We ran DFT-r2SCAN on As2 Li3 Np1 (P-3m1) and found that its ΔE_f is -1.05 eV/atom. We ran DFT-r2SCAN on Au1 Ga2 Ir1 La1 (P4/nmm) and found that its ΔE_f is -0.77 eV/atom. When C18H8F16I2N4 (P-1) is calculated with r2SCAN+rVV10, the ΔE_f is -0.68 eV/atom. When dititanium carbide (P-3m1) is calculated with DFT-r2SCAN, the ΔE_f is -0.70 eV/atom. We ran DFT-r2SCAN on La1 Sn7 Y2 (Cmmm) and found that its ΔE_f is -0.57 eV/atom. We ran r2SCAN+rVV10 on Bi5 In1 La8 (I-4) and found that its ΔE_f is -1.03 eV/atom. We ran r2SCAN+rVV10 on C4H2N2O2STl2 (P2_1/c) and found that its ΔE_f is -0.42 eV/atom. We ran DFT-r2SCAN on YMg3 (Pm-3m) and found that its ΔE_f is -0.07 eV/atom. We ran DFT-r2SCAN on Be1 N4 W1 Zn2 (Pmn2_1) and found that its ΔE_f is -0.58 eV/atom. When Hf1 Mn2 O6 Ti1 (R3) is calculated with r2SCAN+U, the ΔE_f is -2.95 eV/atom. When C14H26N4O8S (P1) is calculated with r2SCAN+rVV10, the ΔE_f is -0.41 eV/atom. We ran r2SCAN+U on Li1 Ni2 O4 (Imma) and found that its ΔE_f is -1.23 eV/atom. We ran DFT-r2SCAN on Ba2 Ga4 Mg1 Pt3 (P-4m2) and found that its ΔE_f is -0.73 eV/atom. When B2 Ba1 Rh3 (P6/mmm) is calculated with DFT-r2SCAN, the ΔE_f is -0.48 eV/atom. We ran r2SCAN+U+rVV10 on iron(IV) fluoride (P2_1/c) and found that its ΔE_f is -2.08 eV/atom. When Ag2 Rb2 Se4 Th1 (C2/m) is calculated with r2SCAN+rVV10, the ΔE_f is -1.31 eV/atom. We ran r2SCAN+U on F4 Mn1 Ra1 (Cmc2_1) and found that its ΔE_f is -3.54 eV/atom. When As1 Ba5 (C2/m) is calculated with DFT-r2SCAN, the ΔE_f is -0.48 eV/atom. We ran DFT-r2SCAN on Ga1 Ge1 Sr2 (Amm2) and found that its ΔE_f is -0.65 eV/atom. We ran DFT-r2SCAN on Ag1 Ga1 Sc1 (C2/m) and found that its ΔE_f is -0.44 eV/atom. When Bi3 Ge1 Te4 Y8 (R-3m) is calculated with r2SCAN+rVV10, the ΔE_f is -1.39 eV/atom. When Br3 Rb1 Sr1 (R-3) is calculated with r2SCAN+rVV10, the ΔE_f is -2.22 eV/atom. We ran DFT-r2SCAN on F1 O4 Se1 Tl3 (P-43m) and found that its ΔE_f is -1.10 eV/atom. When EuAg2SiS4 (I222) is calculated with DFT-r2SCAN, the ΔE_f is -1.00 eV/atom. When Mg4 Mn1 Rh5 (P4/mmm) is calculated with DFT-r2SCAN, the ΔE_f is -0.47 eV/atom. When Nb8 W1 (I4/mmm) is calculated with DFT-r2SCAN, the ΔE_f is -0.01 eV/atom. We ran DFT-r2SCAN on Cs2NpF8 (I4/mmm) and found that its ΔE_f is -3.21 eV/atom. When Co1 Pd1 Rh1 (I4mm) is calculated with DFT-r2SCAN, the ΔE_f is 0.01 eV/atom. We ran r2SCAN+rVV10 on Sr3LaTe4 (Cmmm) and found that its ΔE_f is -1.96 eV/atom. We ran DFT-r2SCAN on Ag1 Ca3 Ga3 Si2 (P-62m) and found that its ΔE_f is -0.47 eV/atom. We ran DFT-r2SCAN on Cs4 Li1 O12 Pu3 (Fmm2) and found that its ΔE_f is -2.43 eV/atom. When Cl6 K1 Mn2 (C2/m) is calculated with r2SCAN+U+rVV10, the ΔE_f is -1.60 eV/atom.